compound & functional & remark & result \\
\hline
tetragonal Sr2Nb5O9(001)/cubic TiN(100) interface & r2SCAN+rVV10 & - & work per unit area to separate the interface into two free surfaces 2.68 J/m2; d_min (film–substrate) 2.09 Å; work function difference (Sr2Nb5O9 minus TiN) 0.363 eV \\
Pm-3m TmMg(100) on R-3m SrCN2(01-12) & r2SCAN+rVV10 & this method failed a lab check: work of separation & work per unit area to separate the interface into two free surfaces 0.940 J/m2 \\
rhombohedral RbHoS2(11-20)/cubic SrTiO3(100) interface & r2SCAN+rVV10 & - & work per unit area to separate the interface into two free surfaces 0.975 J/m2; d_min (film–substrate) 2.23 Å; interfacial dipole energy -0.337 eV \\
tetragonal AgLaOS(001)/hexagonal MoSe2(0001) interface, coincidence cell 2 & r2SCAN+rVV10 & - & work per unit area to separate the interface into two free surfaces 0.642 J/m2; d_min (film–substrate) 2.57 Å; interfacial dipole energy -0.00660 eV \\
rhombohedral Sb2TeSe2(0001)/cubic InP(111)A interface, coincidence cell 2 & r2SCAN+rVV10 & - & work per unit area to separate the interface into two free surfaces 0.405 J/m2; d_min (film–substrate) 3.20 Å; interfacial dipole energy -0.401 eV \\
cubic AlAs(110)/ferroelectric orthorhombic HfO2(110) interface & r2SCAN+rVV10 & - & work per unit area to separate the interface into two free surfaces 1.34 J/m2; d_min (film–substrate) 1.78 Å; interfacial dipole energy 2.07 eV \\
cubic LaZn(110)/cubic FeRh(110) interface & r2SCAN+rVV10 & - & work per unit area to separate the interface into two free surfaces 3.06 J/m2; d_min (film–substrate) 2.53 Å; work function difference (LaZn minus FeRh) -1.63 eV \\
tetragonal NbPd3(112)/hexagonal Mg(0001) interface & r2SCAN+rVV10 & - & work per unit area to separate the interface into two free surfaces 2.69 J/m2; d_min (film–substrate) 2.49 Å; work function difference (NbPd3 minus Mg) 1.14 eV \\
fcc Co(100)/cubic ZrMo2(100) interface & r2SCAN+rVV10 & - & work per unit area to separate the interface into two free surfaces 4.18 J/m2; d_min (film–substrate) 2.43 Å; work function difference (Co minus ZrMo2) 0.830 eV \\
monoclinic Pb2O3(100)/tetragonal SnO2(100) interface & r2SCAN+rVV10 & - & work per unit area to separate the interface into two free surfaces 0.978 J/m2; d_min (film–substrate) 2.07 Å; interfacial dipole energy -1.87 eV \\
body-centered cubic Na(110)/cubic Sr3SnO(110) interface & r2SCAN+rVV10 & - & work per unit area to separate the interface into two free surfaces 0.584 J/m2; d_min (film–substrate) 2.48 Å; work function difference (Na minus Sr3SnO) 1.05 eV \\
Ibam Ba2ZnAs2(110) on I-42d CuPN2(110) & r2SCAN+rVV10 & - & work per unit area to separate the interface into two free surfaces 1.46 J/m2; d_min (film–substrate) 1.91 Å; interfacial dipole energy -3.06 eV \\